formula  symmetry  system  theory  remark  result
Cu4Ag3Pt  R3m  -  PET-OMat-S (machine-learned potential)  without LO-TO splitting  highest-frequency Γ mode without LO–TO splitting 245 cm^-1
GeSb2Se2Te2  R3m  sheet, 1 layer  LDA  doubtful: it includes the strain energy of another functional's geometry  formation energy per atom -0.08 eV atom⁻¹
(110)-oriented c-boron nitride surface  -  film 6.4 angstroms in thickness  RPBE  doubtful: it includes the strain energy of another functional's geometry  specific surface energy 2.51 J m⁻²
(100)-oriented ordered AlSe0.5S0.5 surface  Pmn21  film 5.6 angstroms in thickness  LDA  -  conduction band minimum below the vacuum level 4.65 eV